First-principles data

Pb substituting for Ga (11-fold site) in Ti2RhGa3 in P63/mmc (1 in 18) was studied in DFT (LDA), where its N(E) within ~0.4 eV of EF equals 0.617 states/eV per atom.

Mo_W in HfW₄O₁₂ in No. 139 (substituted fraction x = 1/16) was studied in rev-vdW-DF2, where its N(E) within ~0.4 eV of EF equals 0.291 states/eV per atom.

V_Mg⁰ (6-fold site) in C14 Laves phase BaMg₂ (36-atom supercell) was studied in DFT (r2SCAN), where its N(E) within ~0.4 eV of EF equals 0.790 states/eV per atom.

Within DFT-PBEsol, Sn_Si⁰ (site 4 of 4) in Sn₃Si₄ in No. 12 (42-atom supercell) is found to have a N(E) within ~0.4 eV of EF of 0.055 states/eV per atom.

Within DFT-PBEsol, NbMn in No. 221 is found to have a N(E) within ~0.4 eV of EF of 0.498 states/eV per atom.

Cd_Ga (8-fold site) in Sr₂Pt₄PdGa₃ in No. 115 (substituted fraction x = 1/12) was studied in hybrid DFT (HSE06), where its N(E) within ~0.4 eV of EF equals 0.325 states/eV per atom.

Within BLYP, V_Cr⁰ in Nb₂CrMn in No. 123 (32-atom supercell) is found to have a N(E) within ~0.4 eV of EF of 0.823 states/eV per atom.

YRuGa5 in P4/mmm was studied in hybrid DFT (HSE06), where its N(E) within ~0.4 eV of EF equals 0.283 states/eV per atom.

TiPt₃S₃Te₃Se₂ in No. 8 was studied in r2SCAN+D3(BJ), where its N(E) within ~0.4 eV of EF equals 0.195 states/eV per atom and its energy of mixing ΔE_mix (reference states: TiPt₃S₃Se₅ and TiPt₃S₃Te₅, both in space group Cm) equals 5.223 meV per atom.

Within rev-vdW-DF2, Cu_Ag in RhPtAg in No. 129 (12.5% Cu substitution) is found to have a N(E) within ~0.4 eV of EF of 0.963 states/eV per atom.

Within HISS, PdCu₅ in No. 65 is found to have a N(E) within ~0.4 eV of EF of 0.210 states/eV per atom.

Within mBEEF, V₁₄PdIr in No. 221 (remark: doubtful: the average over energy may be far from the value at the Fermi level itself, and can even change the other way) is found to have a N(E) within ~0.4 eV of EF of 1.169 states/eV per atom.

Within hybrid DFT (HSE06), TaNb2WCo8 in P3m1 is found to have a N(E) within ~0.4 eV of EF of 0.803 states/eV per atom.

Within DFT (r2SCAN), Pb_Sn in Ni₃Sn in No. 139 (substituted fraction x = 1/8) is found to have a N(E) within ~0.4 eV of EF of 0.924 states/eV per atom.

A neutral Hf-on-Pt antisite (site 3 of 4) in Hf2Pt9Bi in P4/mmm (24-atom cell) was studied in optB86b-vdW, where its N(E) within ~0.4 eV of EF equals 0.496 states/eV per atom.

Within DFT-PBEsol, LaCo in P63/mmc is found to have a N(E) within ~0.4 eV of EF of 0.828 states/eV per atom, an electron spin polarization in an energy window around EF of -4.55 % and a max. atomic spin moment ms of 0.704 Bohr magnetons.

Cd substituting for Sn (site 2 of 5) in Y2Rh3Sn5 in Cmc21 (5% Cd) was studied in DFT (r2SCAN), where its N(E) within ~0.4 eV of EF equals 0.428 states/eV per atom.

Within DFT-PBEsol, a neutral N vacancy (site 2 of 4) in In3N2P in P3m1 (36-atom cell) is found to have a N(E) within ~0.4 eV of EF of 0.147 states/eV per atom.

Bi_Sn in antiperovskite Yb₃SnO in No. 221 (substituted fraction x = 1/8) was studied in DFT (r2SCAN) (remark: doubtful), where its N(E) within ~0.4 eV of EF equals 4.973 states/eV per atom.

V_Ni⁰ (7-fold site) in SrNi₃Si₂ in No. 194 (36-atom supercell) was studied in WC, where its N(E) within ~0.4 eV of EF equals 0.511 states/eV per atom.

Within r2SCAN+rVV10, V_Cu⁰ in Sr₃Rh₂Cu in No. 167 (24-atom supercell) is found to have a N(E) within ~0.4 eV of EF of 0.606 states/eV per atom.

Within DFT-PBEsol, Cu_In in rock-salt InAs in No. 225 (substituted fraction x = 1/16) is found to have a N(E) within ~0.4 eV of EF of 0.540 states/eV per atom.

V_In⁰ in PdIn₂ in No. 140 (24-atom supercell) was studied in optB88-vdW, where its N(E) within ~0.4 eV of EF equals 0.402 states/eV per atom.

Within TM, Ru_Pt (next to 6 Te) in mitrofanovite Pt₃Te₄ in No. 166 (substituted fraction x = 1/12) is found to have a N(E) within ~0.4 eV of EF of 0.480 states/eV per atom.

Within DFT (r2SCAN), CuGePSe in No. 160 is found to have a N(E) within ~0.4 eV of EF of 0.171 states/eV per atom.

Within hybrid DFT (HSE06), Ga substituting for Al (site 1 of 4) in Sr3CaAl8 in P3m1 (1 in 24) is found to have a N(E) within ~0.4 eV of EF of 0.409 states/eV per atom.

Cl_S (site 2 of 2) in BaHf₄S₈ in No. 166 (substituted fraction x = 1/16) was studied in hybrid DFT (HSE06), where its N(E) within ~0.4 eV of EF equals 0.301 states/eV per atom.

Within DFT-PBEsol, V_Fe⁰ in YFeSi in No. 129 (24-atom supercell) is found to have a N(E) within ~0.4 eV of EF of 0.942 states/eV per atom.

Within DFT-PBEsol, La_Ag⁰ in LaAg₃Zn₂ in No. 191 (36-atom supercell) is found to have a N(E) within ~0.4 eV of EF of 0.532 states/eV per atom.

Within MS0, Cᵢ⁰ in Hf₄Mn in No. 87 (25-atom supercell) is found to have a N(E) within ~0.4 eV of EF of 0.846 states/eV per atom.

In_Pt⁰ in Y₂Pt₂In₃ in No. 12 (28-atom supercell) was studied in MVS, where its N(E) within ~0.4 eV of EF equals 0.522 states/eV per atom.

YPtPdIn in No. 164 was studied in revTPSS, where its N(E) within ~0.4 eV of EF equals 0.526 states/eV per atom.